formula	system	functional	remark	ΔBE(O 1s) relative to the O mean in the defect-free film [eV]
a-InGaZnO4 cooled at a rate of 270 × 10¹² K/s	O atom (of a hydroxyl; neighbours Ga at 2.06 Å (which has 5 O), Zn at 2.14 Å (5 O), In at 2.17 Å (6 O); H at 0.964 Å; 0.96 Å from the defect) at interstitial H (charge +1; as a hydroxyl; nearest metals Ga at 2.3 Å, In at 2.5 Å, Ga at 2.5 Å, Zn at 2.6 Å and Ga at 2.7 Å)	r²SCAN ΔSCF	a learned potential made the glass; without the cell's charged background, about 0.2 eV higher per unit of positive charge	1.99